Computed values

compound & case & method & remark & result \\
\hline
clean NiAl(110) & surface Ni atom (bonded to 6 Al and 4 Ni, and to Ti of the adsorbate; 0.1 Å below the adsorbate-free surface's top heavy atom) beside reacted TiI4 (split into I3Ti (on Ni) and I (on Al and Ni)), coverage 1.08 per nm² & r2SCAN ΔSCF on r2SCAN+rVV10 geometries & its lab check passed, but had no case like this; other products may be lower & core-level Ni 2p3/2 binding energy (from the Fermi level, calibrated to one measured line) 853.34 eV; core-level Ni 2p3/2 binding-energy shift (relative to the substrate's own line) 0.47 eV; initial-state part of the Ni 2p3/2 shift (relative to the substrate's own line) 0.63 eV; final-state (screening) part of the Ni 2p3/2 shift (relative to the substrate's own line) -0.16 eV \\
clean (010) face of orthorhombic NiSi (Pnma, shortest axis b) & surface Ni atom (bonded to H and 4 Si, and to Si of the adsorbate; 0.1 Å above the adsorbate-free surface's top heavy atom) beside reacted SiH4 (split into SiH3 (on Ni and Si) and H (on Si)), coverage 0.89 per nm² & r2SCAN ΔSCF on r2SCAN+rVV10 geometries & its lab check passed, but had no case like this; the thin slab distorts; the surface is metastable, as it has a lower form; its calibration, in a metal, may not carry over; other products may be lower & core-level Ni 2p3/2 binding energy (from the Fermi level, calibrated to one measured line) 853.23 eV \\